Simulation summary

compound  symmetry  theory  result
Br2 I2 K2 Pd1  Pmm2  r2SCAN+rVV10  NN Pd–Br separation 2.50 angstrom; NN Pd–I separation 2.60 angstrom; NN K–Br separation 3.34 angstrom
TlBaVO$_{4}$ (thallium barium vanadium oxide)  Pnma, no. 62  r2SCAN  NN V–O separation 1.71 angstrom; NN Tl–O separation 2.65 angstrom; NN Ba–O separation 2.71 angstrom
LaY2In2  P4/mbm  r2SCAN  In–In nearest-neighbor distance 3.08 angstrom; NN Y–In separation 3.17 angstrom; NN La–In separation 3.52 angstrom
MgAu$_{2}$Zn intermetallic  P4/mmm, no. 123  r2SCAN  NN Au–Zn separation 2.74 angstrom; NN Mg–Au separation 2.82 angstrom
K$_{2}$In$_{2}$B$_{2}$P$_{4}$O$_{16}$(OH)$_{2}$  P-1, no. 2  r2SCAN  NN H–O separation 0.97 angstrom; NN B–O separation 1.45 angstrom; NN P–O separation 1.51 angstrom; NN In–O separation 2.12 angstrom; NN K–O separation 2.78 angstrom
PtAl intermetallic  C2/m, no. 12  r2SCAN  NN Pt–Al separation 2.57 angstrom
K2ThF6  Immm  r2SCAN  NN Th–F separation 2.27 angstrom; NN K–F separation 2.68 angstrom
Cs3LiTh3Te8  R-3m  r2SCAN+rVV10  NN Th–Te separation 3.11 angstrom; NN Li–Te separation 3.18 angstrom; NN Cs–Te separation 3.76 angstrom
CeNi$_{4}$Cd intermetallic  F-43m, no. 216  r2SCAN  Ni–Ni nearest-neighbor distance 2.45 angstrom; NN Ni–Cd separation 2.90 angstrom; NN Ce–Ni separation 2.91 angstrom
Rb$_{2}$KRuOF$_{5}$  I4mm, no. 107  r2SCAN  NN Ru–O separation 1.77 angstrom; NN Ru–F separation 2.00 angstrom; NN K–F separation 2.49 angstrom; NN Rb–F separation 3.14 angstrom
Mg$_{3}$Ga$_{4}$Al$_{4}$ intermetallic  Immm, no. 71  r2SCAN  NN Ga–Al separation 2.53 angstrom; NN Mg–Ga separation 2.89 angstrom
Sc$_{8}$Ru$_{2}$Pd intermetallic  Imm2, no. 44  r2SCAN  NN Sc–Ru separation 2.57 angstrom; NN Sc–Pd separation 2.61 angstrom
YRhAgIn intermetallic  F-43m, no. 216  r2SCAN  NN Rh–In separation 2.94 angstrom; NN Y–Ag separation 2.94 angstrom; NN Y–Rh separation 2.94 angstrom
RbKCo$_{2}$Br$_{6}$ (rubidium potassium cobalt bromide)  C2/c, no. 15  r2SCAN+U+rVV10  NN Co–Br separation 2.37 angstrom; NN K–Br separation 3.13 angstrom; NN Rb–Br separation 3.41 angstrom
MnCmSe3  Cmcm  r2SCAN  NN Mn–Se separation 2.54 angstrom; nearest-neighbour distance d(Cm–Se) 2.92 angstrom
Ba4InSn3  Pmm2  r2SCAN  NN In–Sn separation 2.99 angstrom; Sn–Sn nearest-neighbor distance 2.99 angstrom; NN Ba–Sn separation 3.66 angstrom; NN Ba–In separation 3.67 angstrom
Na$_{4}$PbSi$_{2}$Se$_{6}$  C2, no. 5  r2SCAN+rVV10  NN Si–Se separation 2.28 angstrom; NN Na–Se separation 2.94 angstrom; NN Pb–Se separation 3.07 angstrom
Tl$_{3}$U$_{2}$PuS$_{6}$ (thallium uranium plutonium sulfide)  C2/m, no. 12  r2SCAN+rVV10  NN U–S separation 2.79 angstrom; NN Pu–S separation 2.81 angstrom; NN Tl–S separation 3.22 angstrom
Na$_{5}$AmO$_{6}$ (sodium americium oxide)  C2/m, no. 12  r2SCAN  NN Am–O separation 1.96 angstrom; NN Na–O separation 2.31 angstrom
Er3NiSi3  C2/m  r2SCAN  NN Ni–Si separation 2.36 angstrom; Si–Si nearest-neighbor distance 2.48 angstrom; NN Er–Si separation 2.88 angstrom
SrRhAl$_{2}$ intermetallic  Cmcm, no. 63  r2SCAN  NN Rh–Al separation 2.53 angstrom; NN Sr–Rh separation 3.04 angstrom
YPd$_{3}$Ga$_{4}$ intermetallic  P4/mmm, no. 123  r2SCAN  NN Pd–Ga separation 2.51 angstrom; NN Y–Pd separation 3.21 angstrom
V3Ir7  C2/m  r2SCAN  NN V–Ir separation 2.62 angstrom
Mg$_{3}$Ag$_{8}$ intermetallic  C2/m, no. 12  r2SCAN  NN Mg–Ag separation 2.87 angstrom; Ag–Ag nearest-neighbor distance 2.88 angstrom